Calculated properties

Calculations on monoclinic Sb2As2S5I2 (C2) with an optimally tuned hybrid (PBE-based) yield a short-range HFX fraction αSR (tuned) of 35.0 % and a mean-square spread of the Wannier orbital chosen for optimal tuning of 2.82 Å². With an optimally tuned hybrid (PBE-based), we obtain for rhombohedral K3Cu3P2 (R-3m) a short-range HFX fraction αSR (tuned) of 23.2 % and a mean-square spread of the Wannier orbital chosen for optimal tuning of 3.30 Å².